- amorphous multicomponent oxide with In, Ga and Zn cations in a mole ratio of 2:1:1, O atom (bonded to 4 In; 2.86 Å from the defect) at an O vacancy holding two H (charge 0; as two H on metals; the missing O was bonded to 1 In, 2 Ga and 1 Zn; nearest metals Ga at 1.7 Å, Zn at 1.8 Å, In at 2.2 Å, Ga at 3.1 Å and In at 3.7 Å): r2SCAN meta-GGA (remark: such values missed their lab check; a learned potential made the glass) nuclear quadrupole coupling constant C_Q of ¹⁷O -3.28 MHz, quadrupolar asymmetry parameter η_Q 0.36
- silylated SiO₂ (α-cristobalite, (101) face) with 2.4 –OSi(CH₃)₃ and 2.4 residual OH per nm², C atom (in a molecule with no bond to the surface; bonded to 3 H and C; 2.2 Å above the adsorbate-free surface's top heavy atom) of intact adsorbed Hf(MeCp)2Me(OMe), adsorbed at an areal density of 0.61/nm²: HSE06 ΔSCF on r2SCAN+rVV10 geometries (remark: not checked against measurements; one of several forms of this termination) core-level C 1s binding-energy shift (relative to C bonded to 3 H and C in gaseous Hf(MeCp)2Me(OMe)) -0.75 eV
- ferroelectric orthorhombic HfO₂, Sc at the Hf position (Sc(Hf)), charge 0, spin 1/2, about C1 symmetry, nucleus: Sc with 7 O at 2.11 to 2.31 Å, part of the defect, 2.16 Å from the atom with the most spin: HSE06 hybrid DFT (remark: transition-metal guests' couplings missed their lab check; a lower, rearranged state exists; the electron may be partly the host's own) a_iso(⁴⁵Sc) -14.6 MHz, b(⁴⁵Sc) (where A_∥ = a + 2b) -0.31 MHz
- AlGaSb₂ (P4̄m2), Ca at the Al position (Ca(Al)), ordered alloy, chemical potentials referenced to the elemental phases: r2SCAN+rVV10 with HSE06 band edges (remark: not checked against measurements) E_form (E_F at midgap) 0.34 eV, defect charge state q (E_F at midgap) -1 e
- As₂Se₃ glass, one H2 molecule, guest stationary in the most stable position of one cell, its centre 3 Å from the nearest atom of the empty glass, nearest guest–host pair H–Se at 3.00 Å: r2SCAN+rVV10 (remark: a learned potential made the glass) harmonic vibrational frequency of the guest's highest mode with the glass atoms frozen 4310 cm^-1, 2nd highest harmonic eigenfrequency of the guest with the glass immobilised 350 cm^-1, harmonic vibrational frequency of the guest's 3rd highest mode with the glass atoms frozen 310 cm^-1, 4th highest harmonic frequency from the guest-only partial Hessian 220 cm^-1, 5th highest harmonic frequency from the guest-only partial Hessian 170 cm^-1, 6th highest harmonic frequency from the guest-only partial Hessian 130 cm^-1
- amorphous multicomponent oxide with In, Ga and Zn cations in a mole ratio of 5:1:3, O atom (bonded to 3 In and 1 Ga at 2.00 to 2.25 Å), non-defective cell, melt-quench realization 6: HSE06 on r2SCAN geometries (remark: such values missed their lab check; a learned potential made the glass) nuclear quadrupole coupling constant C_Q of ¹⁷O 4.32 MHz
- otherwise H-terminated Si(110), band of the symmetric As-H stretch of AsH2 bonded to Ge (mixed with the Si-H stretch of SiH bonded to three Si; one mode per cell) at the reacting site after the step AsH3(g) → AsH2* + H* (at two bonded surface atoms (bare Ge and bare Ge)), 1.3 nm² supercell: DFT (PBEsol) (remark: not checked against measurements; the product may have lower forms) integrated IR absorption intensity per cell, polarised along the surface normal 7.7 km/mol
- interstitial H near the Ge(001)/GeO₂ interface, 0.3 Å into amorphous GeO₂ from interface 2, bonded to 1 O at charge +1 and to 1 Ge at charge -1, E_F at the Ge VBM, H₂ molecule reference: r2SCAN meta-GGA (remark: one site in one model; not checked against measurements) formation energy, charge state +1 -0.19 eV
- bare β-Si3N4(0001), Ga atom (bonded to 2 C, and to N of the surface) of intact adsorbed GaEt3, coverage 0.67 per nm²: r2SCAN+rVV10 (remark: the surface is metastable, as it has a lower form; partly dissociated, with a bond stretched by over 18%; at best metastable, as a reacted form is lower) shortest Ga–C bond 1.95 Å, d_max(Ga–C) 2.00 Å, adsorbate–surface Ga–N bond length 1.93 Å, height relative to the topmost heavy atom of the surface before adsorption 1.6 Å
- amorphous multicomponent oxide with In, Ga and Zn cations in a mole ratio of 3:2:1, O atom (bonded to 1 In and 2 Ga; to 3 In and 1 Ga without the defect; 3.45 Å from the defect) at an O vacancy holding two H (charge 0; as two H on metals; the missing O was bonded to 2 In and 2 Ga; nearest metals Ga at 1.6 Å, Ga at 1.9 Å, In at 2.9 Å, In at 3.4 Å and In at 3.5 Å): LAK on r2SCAN geometries (remark: such values missed their lab check; a learned potential made the glass; includes a lasting rearrangement of the glass) nuclear quadrupole coupling constant C_Q of ¹⁷O 3.79 MHz
- W (Im-3m), solute In on the (110) surface, unreconstructed, with the step along [1-11], on the vicinal (5 4 -1) surface with terraces 11.6 Å wide, one In per 8.2 Å of step: DFT (PBEsol) (remark: the same calculation in r2SCAN+rVV10 missed its lab check) energy gain on moving from the preferred terrace site to the preferred step site (positive if more stable at the step) 0.36 eV, change in step formation energy per unit length when In moves from a terrace site to a step site -44 meV/Å, dilute-limit Boltzmann estimate of log10(best step site occupancy/best terrace site occupancy) at 25 °C 6.1, dilute-limit Boltzmann estimate of log10(best step site occupancy/best terrace site occupancy) at 200 °C 3.9, dilute-limit Boltzmann estimate of log10(best step site occupancy/best terrace site occupancy) at 400 °C 2.7
- gas-phase insertion Pt(CH3)3Cp + SiHCl → Pt(SiHClCH3)(CH3)2Cp: r2SCAN-D4//ωB97X-D3(BJ) (remark: the same calculation in ωB97M-V missed its lab check on activation energies) Δ‡H at 298 K (singlet PES, referenced to separated reactants) -12.3 kJ mol⁻¹
- rhombohedral perovskite AlLaO₃, vacancy–Hf defect pair (V(O)–Hf(Al)), global-minimum configuration found for each charge state: DD-r2SCAN (remark: rough, as the host's stress is far from linear; not checked against measurements) minimum principal component of the elastic dipole tensor, charge state +1, Fermi level at the valence band maximum (positive for expansion) 13.6 eV, intermediate principal value of the force dipole tensor (elastic dipole, positive for dilation of the crystal) in the +1 charge state, E_F at the valence band top 17.5 eV, largest elastic dipole eigenvalue at charge +1, Fermi energy at the valence-band maximum (positive if the lattice expands) 18.1 eV
- loss of one Cl from adsorbed Mo((CH₃)₃CN)2Cl₂ to give adsorbed Mo((CH₃)₃CN)2Cl and an adsorbed Cl atom on Mo(110) carrying 14.3 Zn per nm², 1.75 nm² surface supercell: RPBE//rev-vdW-DF2 (remark: the top lies below the separated reactants or products) transition-state energy referenced to the vapour-phase reactant 0.81 eV
- HfSiO4 (I41/amd), La on Hf's site next to interstitial H, in its lowest form at each charge: HSE06 hybrid DFT (remark: not checked against measurements) double donor level (2+/+) above E_v 0.17 eV, linear pressure coefficient of ε(+2/+1) − E_VBM -8 meV/GPa, pressure coefficient of the (+2/+1) transition level relative to the conduction band, as depth below the CBM 33 meV/GPa
- vapor-phase conversion of RhCl₃ and Si₂H₆ into RhHCl₂ and SiH₃SiH₂Cl by exchange of ligands: transition-state theory with Eckart tunneling on PBE0-D3(BJ)//ωB97X-D3(BJ) (remark: not checked against measurements; in ωB97M-V at 300 °C it's limited by collisions, so only an upper bound; a ground state's spin is unsure; needs a change of spin, so may be far slower; overstated, as the saddle lies below the reactants; a path in another spin may be far faster) triplet-channel log₁₀[k_∞(100 °C)/(cm³ molecule⁻¹ s⁻¹)] -9.5, triplet-channel log₁₀[k_∞(200 °C)/(cm³ molecule⁻¹ s⁻¹)] -9.4, triplet-channel log₁₀[k_∞(300 °C)/(cm³ molecule⁻¹ s⁻¹)] -9.4, triplet-channel log₁₀[k_∞(400 °C)/(cm³ molecule⁻¹ s⁻¹)] -9.4
- short-circuited metal-insulator-metal stack (metal: Pt(111), insulator: wurtzite Al₀.₆₇Sc₀.₃₃N(0001)), 8 cation planes thick, ordered alloy with zigzag chains of the rarer cation, fcc Pt strained to fit the film, single domain, with In in place of all the outermost cations at its top interface: LDA on r2SCAN+rVV10 geometries (remark: not checked against measurements; a band edge is near the Fermi level in r2SCAN+rVV10, so carriers may spill into the film; an interface reacted; such voltages were far off in lab checks, mostly with the wrong sign) built-in voltage (Φ_Bn,top − Φ_Bn,bottom)/q at D = 0 0.77 V
- clean (11̄02) face of Al₂O₃ in the alpha phase, surface O atom (bonded to 3 Al, and to C of the adsorbate; 0.2 Å above the adsorbate-free surface's top heavy atom) beside intact adsorbed acetic acid, adsorbed at an areal density of 0.82/nm²: r2SCAN+rVV10 (remark: at best metastable, as a reacted form is lower) shortest O–Al bond 1.90 Å, d_max(O–Al) 2.15 Å, O–C bond length to the adsorbate 1.51 Å
- a Si dangling bond (backed by three O) near the interface of SiO2 on Si0.75Ge0.25(110) strained to Si, 4.3 Å into the amorphous SiO2 from interface 2, total charge 0, reaction: Si-H + NH3 → Si-NH2 + H2: r2SCAN+rVV10 (remark: one path at one site in one model; an end point may not be fully relaxed; may include a change elsewhere in the stack; the path dips below its start; the reactants have a lower arrangement; not checked against measurements) E_rel of the initial state (ref. charge-neutral passivated site alone and free NH₃) 0.30 eV
- bare Rh(111) surface, ordered monolayer of the carboxylic acid C5H10O2 (R-COOH → RCOO* + ½ H2, R = butyl), 1-molecule cell, 4.02 molecules/nm²: optB88-vdW on rev-vdW-DF2 geometries (remark: this kind of calculation missed its lab check; such changes were mostly too negative; noisy by about 0.05 eV) work function difference (coated minus uncoated) -1.52 eV
- amorphous InGaZnO₄ surface model (OH coverage = 6.9 nm⁻²), gain peak (mostly the O-H stretch of hydrogen-bonded OH bonded to two Zn) in the infrared difference spectrum (after less before, reacting groups only, field normal to the surface, 20 cm-1 line width) of the step O-H* + O-ZnEt* → (O)2Zn* + C2H6 (earlier: ZnEt2 binds at O-H and loses Et as C2H6), 1.2 nm² supercell: r2SCAN+rVV10 (remark: such values missed their lab check in r2SCAN+rVV10; one small patch, and a learned potential made the glass; the product may have lower forms) harmonic normal-mode frequency 3663 cm^-1
- Ir (Fm-3m), Al-F pair (Al on Ir's site and F off-centre on a vacant Ir site), 108-site supercell, 4.41 Å apart, on lattice sites 4.72 Å apart, sharing 1 host neighbour, F beside 3 Ir: PBEsol on rescaled r2SCAN geometries (remark: the same calculation in r2SCAN missed its lab check on indium's pairs in Cu and Ag; may include binding to the vacancy beside F) binding energy of the complex (positive if association is favoured) 0.042 eV
- BF3 adsorbed on GaN(0001), with NH2 on three in four of the top Ga atoms and NH3 on the rest, coverage 0.95 per nm², intact: rev-vdW-DF2//r2SCAN+rVV10 (remark: not checked against measurements; the slab has an unscreened polarization field) adsorption energy E_ads (negative = exothermic) -1.01 eV
- perovskite BaTiO₃ with 2 K for Ba and 2 Nb for Ti per 8 formula units, single SQS, zero stress, space group Cm: DD-PBE0 on r2SCAN+rVV10 geometries (remark: not checked against measurements) theoretical VBM–CBM gap 3.51 eV
- antiferrodistortive TiSrO₃, Tc at the Ti position (Tc(Ti)), spin-polarized, total moment 3 μB at charge state 0 and 2 μB at charge state -1: DD-r2SCAN (remark: depends on the cell's size; may include a distortion of the host itself; such values missed their lab check) relaxation energy in charge state 0, from the equilibrium geometry of charge state -1 0.65 eV, Huang–Rhys factor S for relaxation in charge state 0 from the geometry of charge state -1 16, effective vibrational quantum ħΩ at charge 0 along the generalized coordinate Q between charge states 0 and -1 27 meV, effective vibrational quantum ħΩ at charge -1 along the generalized coordinate Q between charge states 0 and -1 23 meV, emission FWHM at 0 K for hole capture in charge state -1 0.46 eV
- a single S adatom on bare NiSi(010), in the setting Pnma, whose b is the shortest axis: RPBE (remark: the same calculation in r2SCAN+rVV10 missed its lab check on barriers; probably depends on the cell's size; the thin slab distorts; the surface is metastable, as it has a lower form) activation energy for adatom hopping along the easiest direction 0.514 eV, adatom migration barrier for hopping in the second most favourable direction 1.116 eV
- GaAs (F4̄3m), Ti_Ga at the As core of the 30° Shockley partial dislocation, Burgers vector 1/6⟨112⟩, line along ⟨110⟩, glide plane (111), core structure: glide set, with its core atoms paired along the line, one defect per 16.0 Å of line: HSE06 on r2SCAN geometries (remark: not checked against measurements; includes the potential of a charged line, which depends on the cell) (0/-1) transition level above the bulk valence band maximum for the defect at the dislocation core 0.66 eV, (-1/-2) transition level above the bulk valence band maximum for the defect at the dislocation core 0.68 eV
- BPSG with an atomic ratio B:P:Si = 3:2:14 (modeled as Si₂₈B₆P₄O₇₅), reaction P=O + H2 → P(H)-OH of one molecule with one P=O bond, r(P=O) = 1.45 Å, one bond chosen for a low product energy, attacked PO_4, double-bonded OP_1: PBE0-D3(BJ) on r2SCAN+rVV10 geometries (remark: the same calculation in r2SCAN+rVV10 missed its lab check on reaction energies; the glass is a bond-switching model) Δ_rE relative to the infinitely separated molecule and glass, negative if exoergic 0.23 eV
- AlN(0001) with 75% of a monolayer of F, counted per top Al atom, recoil ejection of AlF from the surface, single 13.59 eV recoil event, entire AlF fragment knocked perpendicularly away from the surface, initially held by 3 Al–N bonds with its Al atom 1.67 Å lower than the highest atom, lateral cell area 1.00 nm², 0 K: r2SCAN molecular dynamics change in potential energy ΔU at t = 99.92 fs 10.54 eV, change in potential energy ΔU at t = 122.37 fs 10.19 eV
- CuAu-I ordered GaInAs₂, vacancy–Zn defect pair (V(As)–Zn(Ga)), In and Ga in alternate (001) planes (the real alloy is mostly random), charge 0, atom: As with 1 Zn at 2.39 Å, 1 Ga at 2.45 Å and 2 In at 2.61 Å, 2.4 Å from the defect: HSE06 ΔSCF on r2SCAN geometries (remark: such values missed their lab check; one k-point can split like atoms by about 0.3 eV) As 3d core-level shift relative to the perfect crystal -0.26 eV
- amorphous In-Ga-O with In:Ga = 1:5, O atom (bonded to 1 In and 2 Ga; 3.65 Å from the defect) at an O vacancy holding one H (charge -1; as H on metal; the missing O was bonded to 3 Ga; nearest metals Ga at 2.0 Å, Ga at 2.2 Å, Ga at 2.2 Å, Ga at 3.4 Å and In at 3.5 Å): r2SCAN meta-GGA (remark: not checked against measurements; a learned potential made the glass; it may ionize in a larger cell; metals trap two of the electrons, and in HSE06 such forms are almost never as stable as charge +1; without the cell's charged background, about 0.2 eV higher per unit of positive charge; with the core hole its sign may differ) O 1s XPS binding energy shift (initial-state approximation) referenced to the mean of all O sites in the defect-free film -0.15 eV, defect-induced initial-state shift in the O 1s binding energy of the same atom -0.10 eV
- hexagonal BN, Si–Al defect pair (Si(B)–Al(B)), at the measured lattice, charge 0, spin 1/2, about C1 symmetry, nucleus: N with 3 B at 1.44 to 1.45 Å, 3.76 Å from the atom with the most spin: r2SCAN on HSE06 geometries ¹⁴N quadrupole coupling constant e²qQ/h -0.03 MHz, Voronoi spin population of the atom 0.015 electrons